Computed values

According to r2SCANh, BaCu2O2 in I41/amd has a calculated smallest valence-to-conduction band separation at the same k-point of 2.34 eV, a ρ_calc of 5.99 g/cm3 and a signed distance to the hull of all other phases (positive above) of -20 meV per atom.
According to HSE06, LiNdGeO4 in Pbcn (remark: 4f levels left out) has a calculated smallest valence-to-conduction band separation at the same k-point of 6.10 eV.